Compound & Space group & Functional & Electrical resistivity at 300 K [μΩ·cm] \\
\hline
VSn & I4/mmm & PBEsol & 42.4 \\